First-principles data

first intermediate in the aqueous cleavage of the Si-Si bond of SiH-Si at a corner of a ten-atom cage cut from silicon and capped with H, as on a (111) face (a cluster model of silicon) by OH⁻, 3 further explicit waters, etchant at 1 mol/L, associative path; at this point: adduct by B3LYP-D4/C-PCM -> internuclear distance of the scissile Si–Si bond to the leaving group 2.862 Å, Si–O distance to the incoming group 1.782 Å, bond angle between the newly attached and departing groups 176 degrees